First-principles data

DFT-PBEsol gives a neutral vacancy on the Sc sublattice (VSc) (next to 3 As, 1 Sb and 2 Te) in As3 Sb2 Sc6 Te1 [C2/m, #12] (relative to the pure elements, supercell of 36 atoms) a formation energy E$_{f}$ of 3.27 eV.
PET-OMat-S (machine-learned potential) predicts that a Co-for-Ni substitution (CoNi) in La1 Ni1 P2 Rh1 [Cmme, #67] (substitution level 1/6) has a substitution energy of -0.07 eV.
DFT (r2SCAN) predicts that ordered In$_{0.25}$Ga$_{0.5}$Al$_{0.25}$P [P3m1, #156] has a volume per atom of 21.6 Å^3/atom.
HSE06+D3(BJ) gives ordered MoSe$_{1.75}$S$_{0.25}$ [R3m, #160] a calculated widest band gap in the vicinity of the Fermi level of 1.151 eV and a calculated energy gap between occupied and unoccupied states of 1.151 eV.
SOGGA predicts that the (001) surface of Ca3RhCu [Pmmn] (12.9 Å film) has a work function φ of 3.22 eV.
DFT (r2SCAN) predicts that δ-WN [P-6m2] has a density of states N(E) averaged over approximately E$_{F}$ ± 0.4 eV of 0.500 states/eV per atom.
r2SCAN+SOC predicts that Cu1 Rh2 W1 [I4/mmm, #139] has a density of states N(E) averaged over approximately E$_{F}$ ± 0.2 eV of 0.423 states/eV per atom and a mean Fermi speed of 5.719 10⁵ m/s.
r2SCAN+SOC gives Ge substituting for Al in ZrNbAlC [P63mc] (1 in 8) a substitution energy of -0.25 eV.
hybrid DFT (HSE06) gives wurtzite beryllium oxide a calculated widest band gap in the vicinity of the Fermi level of 9.586 eV and a calculated energy gap between occupied and unoccupied states of 9.586 eV. In the lab, it shows a band gap of 10.5 eV (300 K, average over anisotropy).
MS-B86bl predicts that In3 La9 N2 [P$\bar{3}$m1, #164] has a density of states N(E) averaged over approximately E$_{F}$ ± 0.4 eV of 0.845 states/eV per atom.
DFT (r2SCAN) gives a neutral N-on-Mo antisite in HfMoN2 [P-6m2] (32-atom cell) a mean outward displacement of first-shell atoms from the defect site of 0.257 Å and a maximum host-atom displacement of 0.866 Å.
HSE06+D3 gives CuC$_{4}$N$_{2}$H$_{4}$Cl$_{2}$ [C2/m, #12] a mean interlayer d-spacing of 5.940 Å.
AM05 predicts that the (110) face of Ag3 Au8 In2 [Cmmm, #65] (d$_{slab}$ = 14.0 Å) (remark: doubtful: it includes the strain energy of another functional's geometry) has a γ$_{surf}$ of 0.99 J m⁻².
MS1 gives Na1 Rb1 S2 Zn1 [C2/c, #15] a calculated smallest direct gap of 3.060 eV.
r2SCAN+rVV10 predicts that La1 N6 Y5 [C2/m, #12] has a hole effective mass m$_{h}$* harmonically averaged over directions of 0.420 m₀.
DFT (r2SCAN) gives In7 Sn2 [P$\bar{3}$1m, #162] a unit-cell edge length a of 5.733 Å and a c-axis length of 8.418 Å.
hybrid DFT (HSE06) predicts that a P-for-N substitution (PN) in La1 N1 Ni1 [P4$_{2}$/mmc, #131] (substitution level 1/8) has a density of states N(E) averaged over approximately E$_{F}$ ± 0.4 eV of 0.169 states/eV per atom.
r2SCAN+rVV10+SOC predicts that a Na-for-Zr substitution (NaZr) in Ag1 Hf1 Zr1 [I4mm, #107] (substitution level 1/9) has a density of states N(E) averaged over approximately E$_{F}$ ± 0.4 eV of 0.577 states/eV per atom.
DFT-PBEsol gives Co2 Cr2 Ta1 V3 [I4mm, #107] a volume per atom of 12.3 Å^3/atom.
SOGGA gives neutral Xe at an interstitial site (Xe$_{\mathrm{i}}$) in S3 Sr2 Y1 [P$\bar{3}$m1, #164] (relative to the pure elements, supercell of 24 atoms) (remark: doubtful: it includes the strain energy of another functional's geometry) a formation energy E$_{f}$ of 6.45 eV.
LDA (VWN) gives the (110) surface of antifluorite Rb2O [Fm-3m] (19.0 Å film) (remark: doubtful: it includes the strain energy of another functional's geometry) a γ$_{surf}$ of 0.36 J m⁻².
DFT-PBEsol gives Li substituting for In in InN [F-43m] (1 in 27) a calculated energy gap between occupied and unoccupied states of 0.000 eV.
MACE-MPA-0 (machine-learned potential) predicts that a neutral vacancy on the P sublattice (VP) in Ga4 N3 P1 [I$\bar{4}$2m, #121] (relative to the pure elements, supercell of 32 atoms) has a formation energy E$_{f}$ of 1.70 eV.
DFT (r2SCAN) gives Ti2RhS4 [C2/m] a minimum interatomic distance of 2.412 Å.